compound  space group  method  average DOS within approximately ±0.2 eV of the Fermi level [states/eV per atom]
PtPdSi  #129  vdW-DF-cx  0.146